Simulation summary

the gas-phase protolysis GeH4 + (CH3)2NNH2 → GeH3NHN(CH3)2 + H2
functional: transition-state theory with Eckart tunneling on r2SCAN-D4//ωB97X-D3(BJ)
remark: the same calculation in ωB97M-V missed its lab check on rates
log10 of the rate constant in cm³ molecule⁻¹ s⁻¹ (100 °C, high-pressure limit): -39.4
log10 of the rate constant in cm³ molecule⁻¹ s⁻¹ (200 °C, high-pressure limit): -34.0
log10 of the rate constant in cm³ molecule⁻¹ s⁻¹ (300 °C, high-pressure limit): -30.4
log10 of the rate constant in cm³ molecule⁻¹ s⁻¹ (400 °C, high-pressure limit): -27.8

monoclinic ZrO2 [P21/c], Mg on Zr's site next to Ta on Zr's site, charge 0, spin 1/2, about C1 symmetry, nucleus: Zr with 7 O at 2.03 to 2.27 Å, 2.2 Å from the atom with the most spin
functional: DD-PBE0 on HSE06 geometries
remark: this charge is never the stable one; the isotropic part is numerically unsure by about 3 MHz; the isotropic part lacks core polarization
isotropic ⁹¹Zr hyperfine coupling a: 10.7 MHz

gas-phase formation of MoO(NH2)3Cl and HCl from MoO(NH2)2Cl2 and NH3 by protonolysis
functional: ωB97M-V//ωB97X-D3(BJ)
remark: this method missed its lab check on activation energies; a lower saddle may exist
transition-state enthalpy at 298 K (relative to the separated reactants, singlet path, step 2 of 2): 38.4 kJ/mol

CH3O(ads) → HCHO(ads) + H(ads) on Al-terminated Ni2Al3(10-11)
functional: rev-vdW-DF2
remark: not checked against measurements
reaction energy (each species adsorbed separately): 0.11 eV